compound & symmetry & system & experimental value & method & result \\
\hline
SrCu$_{2}$CdCl$_{6}$ & P312, #149 & - & - & r2SCAN+D3 & net spin moment 0.00 μB/atom \\
Li2Th(CN2)3 & R-3c & - & - & HSE & calculated bandgap 4.99 eV \\
Pb$_{2}$GeS$_{4}$ & P2$_{1}$/c, #14 & - & - & r2SCAN+rVV10 & density 5.72 g/cm³; E$_{hull}$ (compound itself excluded from the hull) -6 meV atom⁻¹; atomization energy per atom 3.81 eV atom⁻¹ \\
zirconium hydrogen phosphate & I4$_{1}$cd, #110 & - & Zr(HPO4)2 (ζ): formation enthalpy -756.2 kcal/mol (298 K, from sample refluxed in 12 M H3PO4 for 330 h, solution calorimetry) & r²SCAN & E$_{form}$ -2.44 eV atom⁻¹ \\
KPb$_{2}$SbTe$_{4}$ & C2/m, #12 & - & - & r2SCAN+rVV10 & lowest optical phonon frequency 28 1/cm; highest zone-centre vibrational frequency including the LO shift 157 1/cm \\
Ti$_{4}$RhC$_{3}$ & R$\bar{3}$m, #166 & - & - & isotropic Eliashberg theory in PBEsol & superconducting T$_{c}$ within the isotropic approximation to Eliashberg theory 0.0 K \\
W$_{2}$O$_{3}$Br$_{4}$ & C2/m, #12 & - & - & r²SCAN & E$_{form}$ -1.39 eV atom⁻¹ \\
LiSrBi & F-43m & element: Sr & - & PET-MAD, harmonic (on a structure that the potential relaxed and DFT didn't) & lowest zone-center optical phonon frequency (MLIP, imaginary shown as negative) 122 1/cm; MLIP highest zone-center phonon frequency without the non-analytical correction 201 1/cm; lowest cell-doubling zone-boundary phonon frequency (MLIP, imaginary modes shown as negative) 29 1/cm; MLIP minimum phonon frequency ω$_{min}$ (negative if imaginary, otherwise 0) 0 1/cm; upper limit of the phonon spectrum predicted by an ML potential 245 1/cm; average phonon frequency from a machine-learning interatomic potential 124 1/cm \\
NbP$_{3}$ & Pnma, #62 & - & - & r²SCAN & V/N 16.5 Å³ per atom \\
TlHClF & Ima2, #46 & - & - & r2SCAN, of the electrons alone, at long wavelengths & refractive index 1.792; refractive index anisotropy (Δn) 0.057 \\
L10 PtHg & - & - & - & r²SCAN & E$_{form}$ -0.01 eV atom⁻¹ \\
KPt$_{3}$AlSi & P$\bar{6}$m2, #187 & - & - & GGA-PBE & density 10.29 g/cm³; E$_{hull}$ (compound itself excluded from the hull) 56 meV atom⁻¹; atomization energy per atom 4.89 eV atom⁻¹; DOS at E$_{F}$ 0.23 per eV per atom \\
monoclinic Cu$_{2}$SiS$_{3}$ & Cc, #9 & - & - & r²SCAN & net spin moment 0.00 μB/atom \\
ZnZrS$_{2}$Cl$_{2}$ & P$\bar{3}$m1, #164 & - & - & r2SCAN+D4 & electron effective mass m* 0.74 m₀ \\
CsCuO$_{2}$ & Immm, #71 & - & - & r²SCAN & clamped-ion permittivity ε$_{∞}$ computed with the r2SCAN functional 3.71 \\
Ba$_{2}$PdZrO$_{6}$ & Fm$\bar{3}$m, #225 & - & - & HSE & calculated bandgap 2.81 eV \\
LiAuAs & F$\bar{4}$3m, #216 & - & - & r²SCAN & net spin moment 0.00 μB/atom \\
PaSc3Cd4 & Im-3m & - & - & r²SCAN & signed spin polarisation of the current (majority +, minority −) -33 %; minimum plasma energy ħω_p over all directions 2.99 eV; plasma frequency maximized over polarization directions 2.99 eV; ρλ figure of merit 20.9 10⁻¹⁶ Ω m²; ρλ along the best axis 20.9 10⁻¹⁶ Ω m²; worst-axis ρλ product 20.9 10⁻¹⁶ Ω m² \\
CaRhIn$_{5}$ & P4/mmm, #123 & - & - & GGA-PBEsol & e-ph-limited resistivity at room temperature, minimised over current direction 13.75 uOhm cm; ρ$_{max}$/ρ$_{min}$ over crystal directions 1.29; phonon contribution to the electrical resistivity at 77 K (Ziman formula) 2.96 uOhm cm; phonon-limited temperature coefficient of resistivity α (300 K) 0.35 % per K; electron mean free time in the Drude model at room temperature 13.3 fs; plasma frequency (PBEsol) 4.99 eV \\
PbMgF$_{4}$ & Cmc2$_{1}$, #36 & - & - & r²SCAN & net spin moment 0.00 μB/atom \\
Y$_{2}$O$_{2}$(O$_{2}$) & P$\bar{3}$m1, #164 & - & - & r2SCAN+rVV10 & E$_{form}$ -3.16 eV atom⁻¹ \\
GaTeBr$_{3}$Cl$_{4}$ & P3, #143 & - & - & r2SCAN+D4 & net spin moment 0.00 μB/atom \\
LiAgO$_{2}$ & Pnma, #62 & - & - & r2SCAN+rVV10 & Raman shift of the most intense peak 515 1/cm; dS/dΩ of the strongest Raman line with ω > 50 cm⁻¹ 3885.4 10⁻⁹ per cm and steradian; total Raman efficiency S$_{tot}$ for shifts above 50 cm⁻¹ without LO lines 6979.5 10⁻⁹ per cm and steradian; integrated intensity of the dominant Raman line normalised to the sum over all lines above 50 cm⁻¹ (LO lines excluded) 56 %; maximum phonon frequency ω$_{max}$ at the Gamma point (no NAC) 688 1/cm \\
potassium calcium iodide & Cmcm, #63 & - & - & r²SCAN & clamped-ion permittivity ε$_{∞}$ computed with the r2SCAN functional 3.42 \\
Li$_{3}$HSe & P6$_{3}$/mmc, #194 & - & - & r2SCAN+rVV10 & E$_{form}$ -1.01 eV atom⁻¹ \\
NdAsTe & Pnma, #62 & - & - & r2SCAN+rVV10 & density 7.10 g/cm³; E$_{hull}$ (compound itself excluded from the hull) -79 meV atom⁻¹ \\
PdAu2O4 & P4/m & - & - & r²SCAN & V/N 15.6 Å³ per atom \\
K$_{2}$Cu$_{5}$P$_{3}$ & R3m, #160 & - & - & r2SCAN+rVV10 & net spin moment 0.00 μB/atom \\
Rb$_{2}$TiWO$_{6}$ & R3m, #160 & - & - & r²SCAN & net spin moment 0.00 μB/atom \\
Sc$_{2}$PI$_{2}$ & P$\bar{3}$m1, #164 & - & - & DFT-LDA & V/N 24.9 Å³ per atom \\
Sr$_{3}$Rh$_{2}$Ge$_{2}$ & I4/mmm, #139 & - & - & r²SCAN & net spin moment 0.10 μB/atom \\
NbGe2 & Fddd & - & NbGe2 (CrSi2 type, P6222): density 8.2 g/cm³ (x-ray density) & r²SCAN & density 8.08 g/cm³; E$_{hull}$ (compound itself excluded from the hull) 38 meV atom⁻¹; atomization energy per atom 5.02 eV atom⁻¹; DOS at E$_{F}$ 0.34 per eV per atom \\